Calculated properties

optB88-vdW predicts that GaAl2MgBa (space group F222, orthorhombic) (remark: doubtful: it includes the strain energy of another functional's geometry) has an energy of mixing from BaMgGa3 and BaMgAl3 in the I-4m2 structure of 28.09 meV/atom.